DFT results

argyrodite Li6PO5Br
functional: HSE06+BSE
binding energy of the lowest direct exciton: 0.839 eV
energy of the lowest bright exciton: 6.126 eV
refractive index at 589 nm with excitons: 1.784

Li2Ga2SeTe3 (space group C2)
functional: LDA
formation energy: -0.7 eV per atom

ScGaAl2N4 (space group Cmmm), +1.5% uniaxial strain along [100], other dimensions held
functional: LDA
calculated smallest direct gap: 2.170 eV

TaTiN2 (space group #31)
functional: HSE06
calculated band gap: 0.0 eV

LiTl2AlCl6 (space group #225)
functional: SevenNet-0 (machine-learned potential)
longitudinal speed of sound in a polycrystal: 3.007 km/s
transverse speed of sound in a polycrystal: 1.558 km/s
elastic Debye temperature: 178.7 K

BaSrPt2Ge6 (space group #38), -1% uniaxial strain along [001]
functional: r²SCAN
volume: 21 Å³ per atom

HfSn2Se6 (space group #12)
functional: rVV10
volume: 27 Å³ per atom

CsKC8N6 (space group #8)
functional: GGA-PBEsol
remark: doubtful
electron effective mass: 3.94 electron masses